ωB97M-V/SMD//B3LYP-D4 run on second intermediate in the aqueous cleavage of the Si-Si bond of Si(SiH3)2(OH)-SiH3 (a cluster model of silicon) by HF2⁻, 2 further explicit waters, etchant at 1 mol/L, associative path; at this point: with the bond broken and a new group on the center finished: intrinsic atomic orbital charge on the central Si = 1.10 e, intrinsic atomic orbital charge on the leaving Si = -0.26 e, Si-F Wiberg bond order (new bond) = 0.58
ωB97M-V/SMD//B3LYP-D4 run on intermediate in the aqueous cleavage of the Si-Si bond of Si(SiH3)(SnH3)(OH)-SiH3 (a cluster model of SiGeSn) by water, 3 further explicit waters, in pure water, direct path with no adduct; at this point: with the bond broken and a new group on the center finished: intrinsic atomic orbital charge on the central Si = 0.95 e, intrinsic atomic orbital charge on the leaving Si = -0.23 e
ωB97M-V/SMD//B3LYP-D4 run on third intermediate in the aqueous cleavage of the Si-Ge bond of SiH2(GeH3)-GeH3 (a cluster model of SiGe) by F⁻, 3 further explicit waters, etchant at 1 mol/L, associative path; at this point: with the bond broken and a new group on the center finished: intrinsic atomic orbital charge on the central Si = 0.94 e, intrinsic atomic orbital charge on the leaving Ge = -0.40 e
ωB97M-V/SMD//B3LYP-D4 run on third transition state in the aqueous cleavage of the Si-Si bond of Si(OH)3-SiH3 (a cluster model of silicon) by OH⁻ with N(CH3)4⁺, 3 further explicit waters, etchant at 1 mol/L, its parts already together, associative path; at this point: H transfer finished: intrinsic atomic orbital charge on the central Si = 1.91 e, intrinsic atomic orbital charge on the leaving Si = -0.07 e
ωB97M-V/SMD//B3LYP-D4 run on second transition state in the aqueous cleavage of the Si-Si bond of SiH(SiH3)2-SiH3 (a cluster model of silicon) by F⁻, 3 further explicit waters, etchant at 1 mol/L, direct path with no adduct; at this point: H transfer finished: intrinsic atomic orbital charge on the central Si = 0.76 e, intrinsic atomic orbital charge on the leaving Si = -0.03 e
ωB97M-V/SMD//B3LYP-D4 run on third transition state in the aqueous cleavage of the Si-Si bond of Si(OSiH3)(SiH3)2-SiH3 (a cluster model of silicon under its native oxide) by water, 3 further explicit waters, in pure water, associative path; at this point: 3 H transfers finished: intrinsic atomic orbital charge on the central Si = 1.02 e, intrinsic atomic orbital charge on the leaving Si = -0.07 e
ωB97M-V/SMD//B3LYP-D4 run on second intermediate in the aqueous cleavage of the Si-Sb bond of SiH2(OH)-SbH2 (a cluster model of antimony-doped silicon) by OH⁻, 3 further explicit waters, etchant at 1 mol/L, associative path; at this point: with the bond broken and a new group on the center finished: intrinsic atomic orbital charge on the central Si = 1.37 e, intrinsic atomic orbital charge on the leaving Sb = -0.53 e
ωB97M-V/SMD//B3LYP-D4 run on the third transition state in the aqueous cleavage of the Si-Si bond of SiH(OH)-Si on an edge of a ten-atom cage cut from silicon and capped with H, as on a (100) face (a cluster model of silicon) by HF, 3 further explicit waters, etchant at 1 mol/L, associative path; at this point: 2 H transfers finished: intrinsic atomic orbital charge on the central Si = 1.30 e, intrinsic atomic orbital charge on the leaving Si = -0.21 e
ωB97M-V/SMD//B3LYP-D4 run on the second intermediate in the aqueous cleavage of the Si-Si bond of SiH(SiH3)2-SiH3 (a cluster model of silicon) by water (helped by NH3), 3 further explicit waters, etchant at 1 mol/L, associative path; at this point: with the bond broken and a new group on the center finished: intrinsic atomic orbital charge on the central Si = 0.66 e, intrinsic atomic orbital charge on the leaving Si = -0.26 e, Si-O Wiberg bond order (new bond) = 0.74
ωB97M-V/SMD//B3LYP-D4 run on the third transition state in the aqueous cleavage of the Si-Ge bond of Si(OSiH3)3-GeH3 (a cluster model of SiGe under its native oxide) by F⁻, 3 further explicit waters, etchant at 1 mol/L, associative path; at this point: Si-O forms finished: intrinsic atomic orbital charge on the central Si = 1.95 e, intrinsic atomic orbital charge on the leaving Ge = -0.39 e, Si-O Wiberg bond order (forming bond) = 0.18
ωB97M-V/SMD//B3LYP-D4 run on fourth transition state in the aqueous cleavage of the Si-Ge bond of SiH2F-GeH3 (a cluster model of SiGe) by HF2⁻, 3 further explicit waters, etchant at 1 mol/L, associative path; at this point: 2 H transfers finished: intrinsic atomic orbital charge on the central Si = 1.49 e, intrinsic atomic orbital charge on the leaving Ge = -0.32 e
ωB97M-V/SMD//B3LYP-D4 run on second intermediate in the aqueous cleavage of the Si-Ge bond of SiH2(OH)-Ge(SiH3)3 (a cluster model of SiGe) by F⁻, 3 further explicit waters, etchant at 1 mol/L, associative path; at this point: with the bond broken and a new group on the center finished: intrinsic atomic orbital charge on the central Si = 1.44 e, intrinsic atomic orbital charge on the leaving Ge = -0.60 e, Si-F Wiberg bond order (new bond) = 0.60
ωB97M-V/SMD//B3LYP-D4 run on transition state 3 of the SiH(OH)2-GeH3 + HF2⁻ reaction in water (Si–Ge scission pathway, cluster model of SiGe), 3 further explicit waters, etchant at 1 mol/L, associative path; at this point: 3 H transfers finished: intrinsic atomic orbital charge on the central Si = 1.70 e, intrinsic atomic orbital charge on the leaving Ge = -0.09 e
ωB97M-V/SMD//B3LYP-D4 run on the second transition state in the aqueous cleavage of the Si-Si bond of Si(SiH3)3-SiH3 (a cluster model of silicon) by water, 3 further explicit waters, in pure water, direct path with no adduct; at this point: 2 H transfers finished: intrinsic atomic orbital charge on the central Si = 0.48 e, intrinsic atomic orbital charge on the leaving Si = -0.08 e
ωB97M-V/SMD//B3LYP-D4 run on third transition state in the aqueous cleavage of the Si-Ge bond of Si(OSiH3)2(GeH3)-GeH3 (a cluster model of SiGe under its native oxide) by F⁻, 3 further explicit waters, etchant at 1 mol/L, associative path; at this point: Si-O forms finished: intrinsic atomic orbital charge on the central Si = 1.56 e, intrinsic atomic orbital charge on the leaving Ge = -0.41 e, Si-O Wiberg bond order (forming bond) = 0.20
ωB97M-V/SMD//B3LYP-D4 run on third intermediate in the aqueous cleavage of the Si-Si bond of SiH2(OH)-SiF3 (a cluster model of silicon) by HF2⁻, 3 further explicit waters, etchant at 1 mol/L, associative path; at this point: with the bond broken and a new group on the center finished: intrinsic atomic orbital charge on the central Si = 1.45 e, intrinsic atomic orbital charge on the leaving Si = 0.97 e
ωB97M-V/SMD//B3LYP-D4 run on second intermediate in the aqueous cleavage of the Si-Ge bond of Si(OSiH3)2(GeH3)-GeH3 (a cluster model of SiGe under its native oxide) by HF, 3 further explicit waters, etchant at 1 mol/L, associative path; at this point: with the bond broken and a new group on the center finished: intrinsic atomic orbital charge on the central Si = 1.60 e, intrinsic atomic orbital charge on the leaving Ge = -0.30 e, Si-F Wiberg bond order (new bond) = 0.61
ωB97M-V/SMD//B3LYP-D4 run on fourth transition state in the aqueous cleavage of the Si-O bond of SiF3-OSi(OH)2F (a cluster model of SiO2) by HF, 3 further explicit waters, etchant at 1 mol/L, associative path; at this point: Si-O breaks finished: intrinsic atomic orbital charge on the central Si = 2.08 e, intrinsic atomic orbital charge on the leaving O = -0.90 e
ωB97M-V/SMD//B3LYP-D4 run on second intermediate in the aqueous cleavage of the Si-Si bond of SiH-Si under the dimer of a nine-atom cage cut from Si(100) and capped with H (a cluster model of silicon) by OH⁻, 3 further explicit waters, etchant at 1 mol/L, associative path; at this point: with the bond broken and a new group on the center finished: intrinsic atomic orbital charge on the central Si = 0.68 e, intrinsic atomic orbital charge on the leaving Si = -0.30 e, Si-O Wiberg bond order (new bond) = 0.73
ωB97M-V/SMD//B3LYP-D4 run on INT2 for Si–Ge bond cleavage in SiH(GeH3)F-GeH3 (SiGe cluster model) by aqueous HF2⁻, 3 further explicit waters, etchant at 1 mol/L, associative path; at this point: with the bond broken and a new group on the center finished: intrinsic atomic orbital charge on the central Si = 1.34 e, intrinsic atomic orbital charge on the leaving Ge = -0.37 e
ωB97M-V/SMD//B3LYP-D4 run on the third transition state in the aqueous cleavage of the Si-Si bond of SiH2(OH)-SiH2OH (a cluster model of silicon) by HF2⁻, 3 further explicit waters, etchant at 1 mol/L, associative path; at this point: 2 H transfers finished: intrinsic atomic orbital charge on the central Si = 1.42 e, intrinsic atomic orbital charge on the leaving Si = 0.34 e
ωB97M-V/SMD//B3LYP-D4 run on third intermediate in the aqueous cleavage of the Si-Ge bond of Si(GeH3)2(OH)-GeH3 (a cluster model of SiGe) by water, 3 further explicit waters, in pure water, associative path; at this point: with the bond broken and a new group on the center finished: intrinsic atomic orbital charge on the central Si = 1.13 e, intrinsic atomic orbital charge on the leaving Ge = -0.29 e
ωB97M-V/SMD//B3LYP-D4 run on third intermediate in the aqueous cleavage of the Si-Si bond of SiHF2-SiH3 (a cluster model of silicon) by F⁻, 3 further explicit waters, etchant at 1 mol/L, associative path; at this point: with the bond broken and a new group on the center finished: intrinsic atomic orbital charge on the central Si = 1.80 e, intrinsic atomic orbital charge on the leaving Si = -0.26 e, Si-O Wiberg bond order (new bond) = 0.58
ωB97M-V/SMD//B3LYP-D4 run on third intermediate in the aqueous cleavage of the Si-Si bond of SiH3-SiH3 (a cluster model of silicon) by HF2⁻, 3 further explicit waters, etchant at 1 mol/L, associative path; at this point: with the bond broken and a new group on the center finished: intrinsic atomic orbital charge on the central Si = 1.10 e, intrinsic atomic orbital charge on the leaving Si = -0.27 e